{"compound": "MgMn2SnO6", "space_group": "R3", "method": "r²SCAN", "largest local magnetic moment (spin contribution) [Bohr magnetons]": 4.254}
{"compound": "tetragonal CrAlF6", "space_group": "P4/mmm, tetragonal", "system": "spins up-up-down", "method": "r²SCAN", "largest local magnetic moment (spin contribution) [Bohr magnetons]": 2.346, "ΔE relative to the FM-initialised state [meV per Cr atom]": -22.70}
{"compound": "triclinic NiAsO2", "space_group": "P1, triclinic", "system": "spins alternating (110) planes", "method": "r²SCAN", "largest local magnetic moment (spin contribution) [Bohr magnetons]": 1.564, "total energy relative to the FM-initialised calculation [meV per Ni atom]": -21.28}
{"compound": "Tl2MnSiS4", "space_group": "I-42m", "system": "on the lattice of Tl2MnSiSe4", "method": "r²SCAN", "largest local magnetic moment (spin contribution) [Bohr magnetons]": 4.457}
{"compound": "Rb2LiCrH6", "space_group": "P-3m1", "method": "HSE", "largest local magnetic moment (spin contribution) [Bohr magnetons]": 2.986}
{"compound": "trigonal BaFePtO6", "space_group": "P-31c, trigonal", "method": "HSE", "largest local magnetic moment (spin contribution) [Bohr magnetons]": 2.784}
{"compound": "CrOCl", "system": "sheet, +0.5% uniaxial strain in its plane, at right angles to a shortest lattice vector", "method": "r²SCAN", "largest local magnetic moment (spin contribution) [Bohr magnetons]": 2.915, "energy relative to the unstrained structure [meV per atom]": 0.249, "in-plane uniaxial stress (+ tensile, − compressive) [N/m]": 0.962}
{"compound": "MoPt2S4Te2", "space_group": "C2/m", "method": "r²SCAN", "largest local magnetic moment (spin contribution) [Bohr magnetons]": 1.641}
{"compound": "Li3CrH6", "space_group": "C2/m", "method": "GAM", "largest local magnetic moment (spin contribution) [Bohr magnetons]": 3.105}
{"compound": "tetragonal UNCl", "space_group": "P4/nmm, tetragonal", "system": "+1% uniaxial strain along [001]", "method": "optB86b-vdW+U+SOC", "largest local magnetic moment (spin contribution) [Bohr magnetons]": 1.512, "maximum magnitude of the site-projected orbital moment [Bohr magnetons]": 1.507}
{"compound": "rhombohedral CoTiCl6", "space_group": "R-3, rhombohedral", "method": "r²SCAN", "largest local magnetic moment (spin contribution) [Bohr magnetons]": 2.604, "median energy of optical transitions [eV]": 4.113}
{"compound": "rhombohedral Eu3SnZnTe5", "space_group": "R3m, rhombohedral", "system": "at 1 GPa", "method": "HSE", "largest local magnetic moment (spin contribution) [Bohr magnetons]": 6.963}
{"compound": "ZnCdMnNbO6", "space_group": "P1", "system": "spins ferromagnetic", "method": "r2SCAN+rVV10", "largest local magnetic moment (spin contribution) [Bohr magnetons]": 3.385}
{"compound": "trigonal TlCdCrBr6", "space_group": "P312, trigonal", "system": "on the lattice of TlCdCrCl6", "method": "rSCAN", "largest local magnetic moment (spin contribution) [Bohr magnetons]": 2.797}
{"compound": "SrBiFeNbO6", "space_group": "R3", "system": "-2.25% biaxial strain in the (0001) plane", "method": "r²SCAN", "largest local magnetic moment (spin contribution) [Bohr magnetons]": 3.533, "energy relative to the unstrained structure [meV per atom]": 11.18, "average of the two in-plane principal stresses (tension taken as positive) [GPa]": -6.070}
{"compound": "rhombohedral CdFeC2O6", "space_group": "R-3, rhombohedral", "system": "spins alternating (10-11) planes", "method": "HSE", "largest local magnetic moment (spin contribution) [Bohr magnetons]": 3.601}